{"formula": "K3Bi3SnO8", "sg": "R-3m", "xc": "r2SCAN with spin–orbit coupling", "SOC-induced valence-band spin splitting [meV]": 0.00, "k-linear spin-splitting coefficient of the valence band [eV Å]": 0.00, "spin-orbit-induced spin splitting in the conduction band [meV]": 0.00, "conduction-band spin-splitting coefficient α [eV Å]": 0.00}
{"formula": "FeMnAs", "sg": "P6̄2m, #189", "xc": "r²SCAN", "electric field gradient Vzz at Mn [×10²¹ V/m²]": 2.89, "η of the EFG at Mn": 0.25, "Mn quadrupolar coupling magnitude [MHz]": 23.1, "highest zero-field quadrupole resonance frequency of the Mn nuclei [MHz]": 6.83, "electric field gradient Vzz at Fe [×10²¹ V/m²]": 3.71, "η of the EFG at Fe": 0.05}
{"formula": "CsCoFe2Cl8", "sg": "P-1", "case": "57Fe Mössbauer spectrum", "xc": "r2SCAN+rVV10", "isomeric shift of Fe referred to alpha iron [mm/s]": 0.56, "Mössbauer quadrupole splitting of iron [mm/s]": 1.57, "electric field gradient Vzz at Fe [×10²¹ V/m²]": 9.12, "η of the EFG at Fe": 0.46, "spin magnetic moment in the Fe atomic sphere [μB]": 3.61}
{"formula": "K2PbCrCl6", "sg": "P-1", "xc": "r2SCAN+U+rVV10", "atomic volume [Å^3/atom]": 27.8}
{"formula": "BiAg₃F₇", "sg": "Cm, #8", "xc": "r²SCAN", "heat of formation [eV atom⁻¹]": -1.70}
{"formula": "ordered Hf₀.₅Zr₀.₅Ge", "sg": "Pmc2₁, #26", "xc": "r²SCAN", "dNN(Ge–Ge) [Å]": 2.65, "Zr–Ge nearest-neighbor distance [Å]": 2.72, "Hf–Ge nearest-neighbor distance [Å]": 2.73}
{"formula": "double perovskite NbGaCa₂O₆", "xc": "HSE06", "computed bandgap [eV]": 5.36}
{"formula": "C₄H₂N₅NaO", "sg": "P2₁/c, #14", "xc": "r2SCAN+rVV10", "me* [m₀]": 9.60}
{"formula": "ordered MgSe₀.₅S₀.₅", "sg": "I4̄2d, #122", "xc": "r²SCAN", "electron effective mass in the ab plane [m₀]": 0.25, "electron effective mass along c [m₀]": 0.25}
{"formula": "MgMn2(PO4)2F2", "sg": "P1", "xc": "r2SCAN+U", "E_VBM − E_VBM(opposite spin) [eV]": 0.68, "absolute difference between majority- and minority-spin CBM energies [eV]": 2.04}
{"formula": "Ga₂NiBa", "sg": "Cmcm, #63", "xc": "r²SCAN", "single-crystal elastic constant C44 [GPa]": 24.0, "single-crystal elastic constant C55 [GPa]": 48.3, "single-crystal elastic constant C66 [GPa]": 17.4}
{"formula": "SrMg2Ir2B", "sg": "P4/mmm", "xc": "r²SCAN", "real relative permittivity (n² − k²) at 633 nm": 1.1, "imaginary part of the relative permittivity at 633 nm": 10}
{"formula": "FrBaAsSe4", "sg": "P21/m", "xc": "r2SCAN+rVV10", "number of electrons in occupied 5p states per Ba atom": 6.0, "band center ε_5p − E_VBM of occupied Ba states [eV]": -12.29, "number of electrons in occupied 4s states per As atom": 1.5, "band center ε_4s − E_VBM of occupied As states [eV]": -12.44, "number of electrons in occupied 4p states per As atom": 2.9, "number of electrons in occupied 4p states per Se atom": 4.8}
{"formula": "Ga₆ScY", "sg": "P6̄m2, #187", "xc": "r²SCAN", "interband part of Im ε(ω) at a photon energy of 0.5 eV": 66, "interband part of Im ε(ω) at a photon energy of 0.75 eV": 35, "interband part of Im ε(ω) at a photon energy of 1 eV": 40, "interband part of Im ε(ω) at a photon energy of 1.25 eV": 50, "interband part of Im ε(ω) at a photon energy of 1.5 eV": 47, "interband part of Im ε(ω) at a photon energy of 2 eV": 41}
{"formula": "CaLaCuSn", "sg": "F-43m", "case": "119Sn Mössbauer spectrum", "xc": "r²SCAN", "Sn isomer shift δ (vs. CaSnO₃ or SnO₂) [mm/s]": 1.98, "Mössbauer quadrupole splitting of tin [mm/s]": 0.00}
{"formula": "Pt8Al21", "sg": "I41/a", "xc": "r²SCAN", "elastic shear modulus [GPa]": 71.3, "Young's modulus [GPa]": 184, "Poisson coefficient": 0.29, "mass density [g/cm³]": 7.87, "bulk modulus B [GPa]": 146, "universal anisotropy index A^U": 0.02}
{"formula": "PaCe₂K₃Se₆", "sg": "C2/m, #12", "xc": "r2SCAN+rVV10", "average Bader charge of K [e]": 0.80, "average Bader charge of Ce [e]": 1.75, "average Bader charge of Pa [e]": 2.02, "average Bader charge of Se [e]": -1.32}
{"formula": "Pt₃Te₂", "sg": "C2/c, #15", "xc": "HSE06", "computed bandgap [eV]": 0.00}
{"formula": "Ba₅Sb₂O₁₀", "sg": "Cmc2₁, #36", "xc": "r²SCAN", "computed spin-orbit-corrected direct band-gap energy [eV]": 3.52}
{"formula": "Ba6N3HCl2", "sg": "P-3m1", "xc": "r2SCAN+rVV10", "heat of formation [eV atom⁻¹]": -1.35}
{"formula": "NiCu6Zn5", "sg": "Immm", "xc": "r²SCAN", "small-sphere absorption in water over the 400–700 nm range [μm²/μm³]": 22, "small-sphere absorption in water over the 700–1350 nm range [μm²/μm³]": 2.1}
{"formula": "BaMgGa2Al2", "sg": "P-3m1", "xc": "r²SCAN", "interband part of Im ε(ω) at a photon energy of 0.5 eV": 59, "interband part of Im ε(ω) at a photon energy of 0.75 eV": 29, "interband part of Im ε(ω) at a photon energy of 1 eV": 18, "interband part of Im ε(ω) at a photon energy of 1.25 eV": 19, "interband part of Im ε(ω) at a photon energy of 1.5 eV": 24, "interband part of Im ε(ω) at a photon energy of 2 eV": 19}
{"formula": "Ni₁₄CoMo", "sg": "Amm2, #38", "xc": "r²SCAN", "Co–Ni nearest-neighbor distance [Å]": 2.46, "dNN(Ni–Ni) [Å]": 2.46, "Mo–Ni nearest-neighbor distance [Å]": 2.48}
{"formula": "Cu₅PtNi₂", "sg": "I4/mmm, #139", "xc": "r²SCAN", "small-sphere absorption in water over the 400–700 nm range [μm²/μm³]": 18, "small-sphere absorption in water over the 700–1350 nm range [μm²/μm³]": 4.3}
{"formula": "NbON", "sg": "P21/m", "xc": "r²SCAN", "me* [m₀]": 0.64}
{"formula": "Sr2Y3Te6", "sg": "C2/m", "xc": "r2SCAN+rVV10", "CIE 1976 lightness": 56, "redness (a*)": -1, "colour coordinate b*": -13, "C*ab": 13}
{"formula": "CaMgCl4", "sg": "P2/m", "xc": "r2SCAN+rVV10 shifted to the HSE06 gap", "direct absorption edge (α = 1 μm⁻¹) [eV]": 6.66, "computed absorption onset energy minus bandgap [eV]": 0.30, "direct absorption edge (α = 10 μm⁻¹) [eV]": 7.36, "direct-transition absorption coefficient α(589 nm) [per μm]": 0.00, "limiting efficiency of a 0.5-micrometre-thick solar cell based on the direct absorption spectrum [%]": 0.0}
{"formula": "Mg₄Ag₃KF₁₂", "sg": "Im3̄, #204", "xc": "r2SCAN with spin–orbit coupling", "VB split-off energy [eV]": 0.038, "SOC-induced valence-band spin splitting [meV]": 0.00, "k-linear spin-splitting coefficient of the valence band [eV Å]": 0.00, "spin-orbit-induced spin splitting in the conduction band [meV]": 0.00, "conduction-band spin-splitting coefficient α [eV Å]": 0.00}
{"formula": "Y2FeNi9", "sg": "Cmmm", "xc": "r²SCAN", "Fe–Ni nearest-neighbor distance [Å]": 2.40, "dNN(Ni–Ni) [Å]": 2.40, "Y–Ni nearest-neighbor distance [Å]": 2.79}
{"formula": "MnHgBr₃", "sg": "C2/m, #12", "xc": "r2SCAN+U+rVV10", "ΔE to next VB (same spin) [eV]": 0.03}
{"formula": "YbSiN2", "sg": "P21/c", "xc": "r2SCAN shifted to the HSE06 gap", "refractive index at 589 nm for light polarized along b": 2.48, "589 nm refractive index for polarization 12° off the c-axis": 2.48, "refractive index at 589 nm for light polarized at 33° to a": 2.54}
{"formula": "AuCuBa₄", "sg": "P2₁/c, #14", "xc": "r²SCAN", "average Bader charge of Ba [e]": 0.88, "average Bader charge of Cu [e]": -1.66, "average Bader charge of Au [e]": -1.85}